Formula, Space group, Functional, Remark, "E_mix (ref. LaInZnTe3 and LaInZnSe3, both P21/m) [meV atom⁻¹]"
ordered LaInZnTe0.5Se2.5, Pm, AM05+U, doubtful: it includes the strain energy of another functional's geometry, 5.634